First-principles data

| Formula | Symmetry | System | Theory | Remark | Result |
|---|---|---|---|---|---|
| Sc3CoC4 | Immm | uniaxial strain ∥ [100]: -3% | PET-OMat-S (machine-learned potential) | - | energy relative to the unstrained cell 7.319 meV/atom; uniaxial stress, positive in tension -7.192 GPa |
| molybdenum(IV) selenide | - | two-dimensional (2D) nanosheet, in-plane uniaxial ε = +1.2%, ⊥ shortest lattice translation | Stillinger-Weber (force field) | - | energy relative to the unstrained cell 1.451 meV/atom; uniaxial stress, positive in tension 1.221 N/m |
| Ag5CuSn2 | Pmm2 | -4.5% uniaxial strain along [100], other dimensions held | PBEsol | doubtful | energy relative to the unstrained cell 20.04 meV/atom |
| GeSiO4 | C2221 | +2% biaxial strain in the (001) plane | PBEsol | - | energy relative to the unstrained cell 1.636 meV/atom; mean in-plane stress, positive in tension 1.010 GPa |
| Ge3SiO8 | R-3 | +0.8% uniaxial strain along [1-100] | MACE-MPA-0 (machine-learned potential) | - | energy relative to the unstrained cell 0.667 meV/atom; uniaxial stress, positive in tension 3.077 GPa |
| ScMnNi2P2 | Pmn2_1 | (001) plane strained biaxially by +3%, remaining dimensions unchanged | SevenNet-0 (machine-learned potential) | - | energy relative to the unstrained cell 21.07 meV/atom; mean in-plane stress, positive in tension 8.341 GPa |
| Fe7Co5Ni2 | P2/m | (001) plane strained biaxially by +2%, remaining dimensions unchanged | EAM (force field) | - | energy relative to the unstrained cell 10.43 meV/atom; mean in-plane stress, positive in tension 7.018 GPa |
| wurtzite indium(III) antimonide | P6_3mc | biaxial ε∥ = -2%, (0001) plane | AM05 | - | energy relative to the unstrained cell 8.239 meV/atom; mean in-plane stress, positive in tension -1.921 GPa |
| manganese monoxide | I-4m2 | (001) plane strained biaxially by +1.5%, remaining dimensions unchanged | SevenNet-0 (machine-learned potential) | doubtful: it relaxed to a cell whose proportions differ from the given one's by over 8% | energy relative to the unstrained cell 2.956 meV/atom; mean in-plane stress, positive in tension 2.183 GPa |
| Sc2In2AlN5 | R3m | biaxial ε∥ = +1.6%, (0001) plane | PET-OMat-S+D3(BJ) (machine-learned potential) | - | energy relative to the unstrained cell 8.068 meV/atom; mean in-plane stress, positive in tension 6.903 GPa |
| Mg3Cd3SeTe5 | P3m1 | +1.5% shear strain between [11-20] and [1-100] | PET-OMat-S (machine-learned potential) | - | energy relative to the unstrained cell 0.304 meV/atom; shear stress 0.189 GPa |
| Ba2HfPbO6 | P4/mmm | uniaxially strained by +4.5% along [100], zero transverse strain | SevenNet-l3i5 (machine-learned potential) | - | energy relative to the unstrained cell 21.12 meV/atom; uniaxial stress, positive in tension 8.944 GPa |
| GeSc2SeTe3 | Imm2 | uniaxial strain ∥ [001]: +1.5% | PBEsol | - | energy relative to the unstrained cell 1.950 meV/atom; uniaxial stress, positive in tension 1.642 GPa |
| ordered MgS0.5Te0.5 | P3m1 | (11-20) plane strained biaxially by +2.4%, remaining dimensions unchanged | PBE | - | energy relative to the unstrained cell 9.069 meV/atom; mean in-plane stress, positive in tension 2.066 GPa |
| Eu3FeO | Pm-3m | -3% biaxial strain in the (110) plane, other dimensions held | PET-OMat-S (machine-learned potential) | - | energy relative to the unstrained cell 14.72 meV/atom; mean in-plane stress, positive in tension -3.322 GPa |
| ordered In0.5Al0.5N | P3m1 | biaxial ε∥ = -1%, (0001) plane | PBE | - | energy relative to the unstrained cell 2.445 meV/atom; mean in-plane stress, positive in tension -3.014 GPa |
| Li2PNbS6 | R3 | -1% uniaxial strain along [1-100] | PBE+D3(BJ) | - | energy relative to the unstrained cell 0.410 meV/atom; uniaxial stress, positive in tension -0.568 GPa |
| Pb2GeSe3 | P-3m1 | (10-10) plane strained biaxially by +1%, remaining dimensions unchanged | MACE-MPA-0 (machine-learned potential) | - | energy relative to the unstrained cell 1.913 meV/atom; mean in-plane stress, positive in tension 1.090 GPa |
| ordered Ge1.5Si1.5N4 | Pm | biaxial ε∥ = +2%, (100) plane | PET-MAD-S 1.6+D3(BJ) (machine-learned potential) | - | energy relative to the unstrained cell 11.19 meV/atom; mean in-plane stress, positive in tension 7.830 GPa |
| Al2CS | R3m | (0001) plane strained biaxially by -3.6%, remaining dimensions unchanged | PBEsol | - | energy relative to the unstrained cell 39.06 meV/atom; mean in-plane stress, positive in tension -12.17 GPa |
| β-cuprous chloride | - | biaxial ε∥ = +1%, (0001) plane | GFN1-xTB (tight binding) | - | energy relative to the unstrained cell 0.962 meV/atom; mean in-plane stress, positive in tension 0.736 GPa |
| α-MgCl2 | R-3m | +3% biaxial strain in the (0001) plane, other dimensions held | PET-OMat-S+D3(BJ) (machine-learned potential) | - | energy relative to the unstrained cell 10.48 meV/atom; mean in-plane stress, positive in tension 2.374 GPa |
| CsGaTe2 | C2/c | biaxial ε∥ = -2%, (010) plane | PET-MAD-S 1.6 (machine-learned potential) | - | energy relative to the unstrained cell 3.303 meV/atom; mean in-plane stress, positive in tension -0.685 GPa |
| TlGaPAs | Pmm2 | biaxial ε∥ = +1.5%, (001) plane | PBEsol | - | energy relative to the unstrained cell 2.841 meV/atom; mean in-plane stress, positive in tension 1.261 GPa |
| SiO2 | C2221 | +3% uniaxial strain along [001], other dimensions held | PBEsol | - | energy relative to the unstrained cell 2.142 meV/atom; uniaxial stress, positive in tension 1.611 GPa |
| BaMnSb2 | I4/mmm | +1.5% uniaxial strain along [110] | SevenNet-0 (machine-learned potential) | - | energy relative to the unstrained cell 0.885 meV/atom; uniaxial stress, positive in tension 0.597 GPa |
| lithium orthotitanate | Cmcm | uniaxially strained by +1% along [001], zero transverse strain | PET-OMat-S+D3(BJ) (machine-learned potential) | - | energy relative to the unstrained cell 0.492 meV/atom; uniaxial stress, positive in tension 1.586 GPa |
| Cu2ZnO4 | I4_1/amd | biaxial ε∥ = +1%, (110) plane | CHGNet 0.3.0 (machine-learned potential) | - | energy relative to the unstrained cell 0.198 meV/atom; mean in-plane stress, positive in tension 0.205 GPa |
| Au5Sn | R32 | +1.5% biaxial strain in the (0001) plane | r²SCAN | doubtful: the k-mesh, or the interpolation on it, may be too coarse | energy relative to the unstrained cell 3.195 meV/atom; mean in-plane stress, positive in tension 1.657 GPa |
| ordered Sn0.5Si0.5O2 | Cmmm | (001) plane strained biaxially by -3%, remaining dimensions unchanged | SCAN | - | energy relative to the unstrained cell 36.74 meV/atom; mean in-plane stress, positive in tension -20.85 GPa |
| alpha-ThSi2-type strontium disilicide | - | biaxial ε∥ = -1.5%, (110) plane | PET-OMat-S (machine-learned potential) | - | energy relative to the unstrained cell 4.610 meV/atom; mean in-plane stress, positive in tension -2.141 GPa |
| BN | - | sheet, +3% biaxial strain in its plane | Tersoff (force field) | - | energy relative to the unstrained cell 50.78 meV/atom; mean in-plane stress, positive in tension 9.342 N/m |